First-principles data

We ran PBE on Cs2ReBr6 (Fm-3m, no. 225) and found that its magnetic moment is 0.0 μ_B/atom.

When Ni2Si3P (Pn-3m) is calculated with PBE, the atomic volume is 14 Å³ per atom.

When lithium borofluoride (LiBF4) (Cmcm, no. 63) is calculated with DD-RSH-CAM, the calculated VBM–CBM gap is 16.6 eV.

We ran vdW-DF-cx on SrCa4Se5 (I4/mmm, no. 139) and found that its atomic volume is 26 Å³ per atom.

We ran PBEsol on Tl2O (R-3m) and found that its ΔE_f is -0.6 eV atom⁻¹. As measured, Tl2O (R-3m) has a formation enthalpy of -178.7 kJ/mol (298 K).

When K2NiO2 (I4/mmm, no. 139) is calculated with r2SCAN, the ρ_calc is 2.86 g/cm³, the energy relative to the most stable decomposition products is -29 meV/atom and the cohesive energy E_c is 3.74 eV atom⁻¹.

We ran r²SCAN+U on BaY2CoO5 (Immm) and found that its magnetic moment is 0.0 μ_B/atom.

We ran PBE on TbS (Fm-3m) and found that its ρ_calc is 7.41 g/cm³ and its density of states at the Fermi energy is 0.45 per eV per atom. In experiments on TbS (Fm-3m), the density is 7.56 g/cm³ (NaCl type).

When vanadium(IV) oxyfluoride (VOF2) (P4/nmm, no. 129) is calculated with r²SCAN+U, the magnetic moment is 0.0 μ_B/atom.

When niobium(IV) fluoride (NbF4) (Immm, no. 71) is calculated with r²SCAN+rVV10, the ρ_calc is 4.19 g/cm³, the energy relative to the most stable decomposition products is 92 meV/atom and the cohesive energy E_c is 5.24 eV atom⁻¹. Measurements on NbF4 (tetragonal, I4/mmm) find a density of 4.13 g/cm³ (X-ray density).

We ran r²SCAN with spin-orbit coupling in second variation on layered lithium iron dioxide and found that its K (r2SCAN) is -1.57 MJ/m³, its E_MAE/magnetic atom (r2SCAN) is -0.357 meV and its r2SCAN orbital moment on the atom with the largest magnetic moment is 0.012 Bohr magnetons.

When V2Ni3Sb3 (Imm2) is calculated with r²SCAN+rVV10, the maximum local magnetic moment is 1.18 Bohr magnetons, the magnetisation μ_0M is 0.00 T, the absolute spin polarisation at the Fermi level is 0.0 % and the energy of the lowest non-ferromagnetic order relative to the ferromagnetic state is -28 meV per magnetic atom.

When AgCuF6 (R-3) is calculated with r2SCAN, the magnetic moment is 0.0 μ_B/atom.

We ran r2SCAN on LiBeGe (P-6m2, no. 187) and found that its ρ_calc is 3.67 g/cm³, its energy relative to the most stable decomposition products is 70 meV/atom, its cohesive energy E_c is 3.22 eV atom⁻¹ and its density of states at the Fermi energy is 0.18 per eV per atom.

When Mn3FeSnSb3 (C2/c, no. 15) is calculated with r2SCAN, the ρ_calc is 7.04 g/cm³, the energy relative to the most stable decomposition products is 86 meV/atom, the cohesive energy E_c is 3.25 eV atom⁻¹ and the density of states at the Fermi energy is 0.48 per eV per atom.

When Mg2Ag (I4/mcm, no. 140) is calculated with r2SCAN, the ΔE_f is -0.1 eV atom⁻¹.

When cubic caesium potassium antimonide is calculated with HSE06, the ΔE_f is -0.5 eV atom⁻¹.

We ran r2SCAN on YAlF6 (Fm-3m, no. 225) and found that its atomic volume is 16 Å³ per atom.

When ZnWTeO6 (P21212) is calculated with r2SCAN, the bulk modulus B_0 is 63 GPa.

We ran spin-polarised G0W0@HSE06 on MnPdF4 (Cmmm, no. 65) (start: HSE06) and found that its HSE06+G0W0 offset of the lowest empty d level above the conduction band minimum is 0.00 eV.

We ran PBE on CsNaCl2 (Fddd, no. 70) and found that its atomic volume is 37 Å³ per atom.

When Ba2FeO4 (P2_1/c, no. 14) is calculated with r²SCAN+U, the ρ_calc is 5.51 g/cm³ and the energy relative to the most stable decomposition products is 25 meV/atom.

We ran r2SCAN on HoCu2Si2 (I4/mmm, no. 139) and found that its ΔE_f is -0.6 eV atom⁻¹.

When hexagonal FeInO3 (P6_3/mmc, no. 194) is calculated with r²SCAN with spin-orbit coupling, self-consistent, the K (self-consistent r2SCAN+SOC) is 0.98 MJ/m³ and the self-consistent r2SCAN magnetic anisotropy energy per magnetic atom is 0.360 meV.

When LiLaGeO4 (I-4, no. 82) is calculated with r2SCAN, the atomic volume is 13 Å³ per atom.

When Zr2NiSiP (P6_3/mmc, no. 194) is calculated with r2SCAN, the shear modulus is 76.9 GPa and the modulus of elasticity is 198 GPa.

We ran r2SCAN on NaCu2F6 (C2/c, no. 15) and found that its maximum local magnetic moment is 1.05 Bohr magnetons, its magnetisation μ_0M is 0.00 T and its energy of the lowest non-ferromagnetic order relative to the ferromagnetic state is -30 meV per magnetic atom.

When SrCa2Bi2 (P-3m1) is calculated with PBE, the magnetic moment is 0.0 μ_B/atom.

When Sr2Cd3I10 (C2/m, no. 12) is calculated with HSE06+D3, the calculated VBM–CBM gap is 3.4 eV.

When Rb5CuO2S (P4/mmm) is calculated with r²SCAN+rVV10, the bulk modulus B_0 is 27 GPa.

We ran r2SCAN on NaTl2GaF6 (Fm-3m, no. 225) and found that its ΔE_f is -2.6 eV atom⁻¹.

When MnZnAs (P4/nmm, no. 129) is calculated with r2SCAN, the ΔE_f is -0.1 eV atom⁻¹.